formula, symmetry, functional, result
Nd5Sb3, P63/mcm, r²SCAN+rVV10, neodymium 5d occupation number per atom 2.3; mean energy of the filled neodymium 5d states measured from the Fermi level -1.68 eV; antimony 5s occupation number per atom 1.5; mean energy of the filled antimony 5s states measured from the Fermi level -9.48 eV; antimony 5p occupation number per atom 3.7; mean energy of the filled antimony 5p states measured from the Fermi level -2.74 eV
Fe2ScOsO8, "Cmmm, No. 65", r²SCAN+U, iron 3d occupation number per atom 5.6; barycentre of the filled part of the Fe 3d band referenced to the valence band edge Ev -6.02 eV; scandium 3d occupation number per atom 1.1; barycentre of the filled part of the Sc 3d band referenced to the valence band edge Ev -3.52 eV; osmium 5d occupation number per atom 4.9; barycentre of the filled part of the Os 5d band referenced to the valence band edge Ev -5.78 eV
Fe2MoAl, "Fm-3m, No. 225", r²SCAN, iron 3d occupation number per atom 6.8; mean energy of the filled iron 3d states measured from the Fermi level -2.57 eV; molybdenum 4d occupation number per atom 5.4; mean energy of the filled molybdenum 4d states measured from the Fermi level -3.06 eV; aluminum 3p occupation number per atom 2.6; mean energy of the filled aluminum 3p states measured from the Fermi level -3.75 eV
In3SnSe6, "P2_1/m, No. 11", r²SCAN+rVV10, indium 5s occupation number per atom 1.0; mean energy of the filled indium 5s states measured from the Fermi level -5.86 eV; indium 5p occupation number per atom 1.6; tin 5s occupation number per atom 1.6; mean energy of the filled tin 5s states measured from the Fermi level -6.31 eV; tin 5p occupation number per atom 1.9